According to r2SCAN+rVV10//rev-vdW-DF2, the reaction MoHCp(CO)3* → MoCp(CO)3* + H* on Mo(110) precovered with 11.4 O per nm² (periodic surface cell of 1.75 square nanometres) (remark: the same calculation in rev-vdW-DF2 missed its lab check on clean surfaces' barriers; the layer has a lower arrangement that the search missed) has an energy of the activated complex relative to the reactant in the gas phase of -2.74 eV and a change in transition-state energy from the clean surface, with both energies relative to the gas of 3.23 eV.

According to RPBE//rev-vdW-DF2, the splitting of surface-bound CH3OH into surface-bound CH2OH and H on the rhodium (211) surface already carrying 1.7 cyclopentadienyl ligands per square nanometer (periodic surface cell of 1.78 square nanometres) (remark: the search may have missed a lower arrangement of the layer; any barrier to entering the layer is left out) has an energy of the activated complex relative to the reactant in the gas phase of 0.71 eV.

At the r2SCAN+rVV10//rev-vdW-DF2 level, the step CH3CH(CH3)OH* → CH3CH(CH3)O* + H* on p-cymene-precovered Ru(0001) (0.6 p-cymene/nm²) (1.59 nm² cell, cymene: p-cymene) (remark: the same calculation in rev-vdW-DF2 missed its lab check on clean surfaces' barriers; any barrier to entering the layer is left out) shows an energy of the activated complex relative to the reactant in the gas phase of -0.33 eV.

At the optB88-vdW//rev-vdW-DF2 level, dissociation of adsorbed H2O2 into 2 adsorbed OH on Ir(111) at a Cl precoverage of 7.8 nm⁻² (periodic surface cell of 1.03 square nanometres) (remark: the same calculation in rev-vdW-DF2 missed its lab check on clean surfaces' barriers; the saddle has no imaginary mode on a rigid slab; the layer rearranges into a higher form than its reference, and a lower one may exist; the search may have missed a lower arrangement of the layer; any barrier to entering the layer is left out; the saddle is mainly another motion than the bond's breaking) shows an energy of the activated complex relative to the reactant in the gas phase of -0.51 eV.